Computed values

r²SCAN predicts that V3CrC (vanadium chromium carbide) (C2/m, monoclinic) has a modulus of elasticity in shear of 116 GPa and a modulus of elasticity of 286 GPa. r²SCAN gives the Zr-Pd-Cu compound ZrPd2Cu (Pmmn, orthorhombic) a bulk modulus K of 169 GPa.